Simulation summary

Compound; System; Theory; Remark; Segregation energy from the same defect in bulk IrAl (negative if bound) [eV]
diffusion of the substitutional Ru–Al-vacancy pair along the Σ3 (111)[1-10] STGB of CsCl-type IrAl; -; r2SCAN; "not checked against measurements; not relaxed in its magnetic state"; 0.26
diffusion of the interstitial H along the coincidence interface of IrAl(110) with Ta-terminated WC-type TaN(0001); matched at 9:16 surface cells, rotated by 5.9°, TaN strained by -0.4% and -4.2%; r2SCAN; "this method missed its lab check; an idealized interface"; -1.64
diffusion of the Ir self-interstitial along the coincidence interface of IrAl(110) with O-terminated α-quartz SiO2(0001); matched at 10:6 surface cells, rotated by 0°, SiO2 strained by 1.4% and -0.6%; RPBE; "the same calculation in r2SCAN missed its lab check; an idealized interface; metastable, as the host can rebuild around the defect"; -5.46